Simulation summary

1. ferroelectric Pca2_1 Hf₀.₅Zr₀.₅O₂(001) film sandwiched between W(110) electrodes under short-circuit conditions, monodomain layer 8 cation planes thick, ordered cation sublattice, abrupt junctions, bcc W strained to be commensurate with the layer, P measured from cubic fluorite, N-rich upper interface (1/2 extra per outermost cation), polarized toward it: LDA on r²SCAN+rVV10 geometries (remark: not checked against measurements) shift of the top interface's electron barrier from the stoichiometric interface's -0.03 eV
2. short-circuited Al(111)/wurtzite Al₀.₆₇Sc₀.₃₃N(0001)/Al(111) capacitor, 8 cation planes thick, ordered alloy with zigzag chains of the rarer cation, fcc Al strained to fit the film, abrupt single-domain model, with 2/3 N added for each outermost cation at its top interface, polarized toward the top interface: TASK on r²SCAN+rVV10 geometries (remark: not checked against measurements; an electrode reconstructed; an electrode reconstructed in the reference capacitor) shift of the top interface's electron barrier from the stoichiometric interface's -0.19 eV
3. a shorted capacitor of polar (Pca21) Hf0.5Zr0.5O2 (001) between Mo(110) electrodes, 8 cation planes thick, ordered alloy, bcc Mo strained to fit the film, abrupt single-domain model, polarization counted from cubic fluorite, with 1/2 F added for each outermost cation at its top interface, polarized away from the top interface: r²SCAN+rVV10 (remark: not checked against measurements) shift of the top interface's electron barrier from the stoichiometric interface's -0.22 eV
4. P4mm PbTiO₃(001) slab between two RuO₂-terminated SrRuO₃(001) electrodes held at the same potential, 17 cation planes thick, ending in PbO, cubic perovskite SrRuO3 strained to fit the film, abrupt single-domain model, with Ba in place of all the outermost cations at its top interface, polarized toward the top interface: TASK on r²SCAN+rVV10 geometries (remark: not checked against measurements; carriers spilled into the film in r2SCAN+rVV10, so barriers and fields reflect a pinned band edge, not the interface; a band edge is near the Fermi level in r2SCAN+rVV10, so carriers may spill into the film in the reference capacitor) shift of the top interface's electron barrier from the stoichiometric interface's -0.36 eV
5. ferroelectric Pca2_1 Hf₀.₅Zr₀.₅O₂(111) film sandwiched between Ru(0001) electrodes under short-circuit conditions, 6 cation planes thick, ordered alloy, hcp Ru strained to fit the film, abrupt single-domain model, polarization counted from cubic fluorite, with 1/2 O removed for each outermost cation at its top interface, polarized away from the top interface: r²SCAN+rVV10 (remark: not checked against measurements) shift of the top interface's electron barrier from the stoichiometric interface's -0.20 eV